## monoclinic Na2LaBiTe4 (P2/m, monoclinic)
HSE results
remark: doubtful
conduction-band effective mass: 0.24 mₑ

## tetragonal Cd2SiTe4 (I-42m, tetragonal)
r²SCAN results
conduction-band effective mass: 0.19 mₑ

## cubic Ba3GeS5 (P-43m, cubic)
GGA-PBEsol results
conduction-band effective mass: 0.66 mₑ

## LiZnP (P63mc)
r²SCAN results
conduction-band effective mass: 0.23 mₑ